DFT results

| Compound | Space group | System | Functional | Calculated band gap [eV] |
|---|---|---|---|---|
| Na2ScInCl6 | R3 | +2.25% uniaxial strain along [1-100] | PBEsol | 2.57 |
| SnZnSe2 | P3m1, trigonal | 4 GPa | LC-ωPBE | 4.17 |